DFT results

With r2SCAN+U, we obtain for Fe2TiO5 (space group C2) a formation enthalpy of -2.24 eV/atom. When Fe2TiO5 (pseudobrookite, Cmcm) is measured, the formation enthalpy is -1753.5 kJ/mol (298 K). With r2SCAN, we obtain for Zr7B3 (space group Cmcm) a formation enthalpy of -0.40 eV/atom. Calculations on Co2ZrSe3 (space group R-3m) with r2SCAN+rVV10 yield a formation enthalpy of -0.66 eV/atom. Calculations on Ba3RuP3 (space group P1) with r2SCAN yield a formation enthalpy of -1.13 eV/atom. With r2SCAN, we obtain for Li2BeO2 (space group P2) a formation enthalpy of -2.33 eV/atom. Calculations on MoCu6 (space group P21/m) (no spin) with r2SCAN yield a formation enthalpy of 0.04 eV/atom. With r2SCAN+rVV10, we obtain for TlCd5O(OH)6F5 (space group P1) a formation enthalpy of -1.58 eV/atom. Calculations on MnPt2B (space group R3m) with r2SCAN yield a formation enthalpy of -0.34 eV/atom.